TaCo3B2 (space group R-3m), element: Co, temperature: 1200, vacancies: 2 by PET-MAD, by classical dynamics (remark: an upper limit) → log₁₀ of the cobalt self-diffusion coefficient (or its upper limit) from molecular dynamics with a universal machine-learning potential at 1200 K with 2% of Co sites vacant -7.80 cm²/s